First-principles data

With r2SCAN, we obtain for an anti-CdCl2-type diyttrium carbide(0001) slab (remark: on (0001), nearest to Y) a barrier to splitting gaseous H2 in r2SCAN of 0.072 eV and a transition-state energy for splitting H2 in r2SCAN of 0.07 eV. With r2SCAN, averaged at 300 K, over all directions, we obtain for MgHgS2 [P-4m2] a mean hole mass of 1.03 mₑ.